r2SCAN+rVV10 run on GaAlSb2 [P-4m2], tin replacing antimony, alloy with an ordered atomic arrangement finished: Bader charge of the Sn atom (defect charge 0) = -0.94 e, Bader charge of the Sn atom (defect charge -1) = -0.97 e
r2SCAN+rVV10 run on (001) SnF4, top Sn atom (originally bonded to 6 F) carrying 4 OCH3 (the surface has 4 F fewer), 1.65 nm² surface cell (remark: a state may be metastable) finished: Bader charge of the Sn atom = 2.65 e, total Bader charge of the ligands = -2.33 e, outward displacement of the Sn atom = 0.58 Å, length of the Sn atom's shortest bond to the surface = 2.14 Å, number of the Sn atom's remaining bonds to the surface = 1